rev-vdW-DF2 gives CH2C(CH)O/Ru(10-15) a sum of net atomic Bader charges over the adsorbate of -0.96 e, a Δφ on adsorption at 1.35 nm² per adsorbate of -0.01 eV and a highest harmonic wavenumber of the adsorbate of 3085 cm-1. rev-vdW-DF2 gives CH3CH/Mo(110) a sum of net atomic Bader charges over the adsorbate of -0.76 e, a Δφ on adsorption at 1.12 nm² per adsorbate of -0.40 eV and a highest harmonic wavenumber of the adsorbate of 3001 cm-1.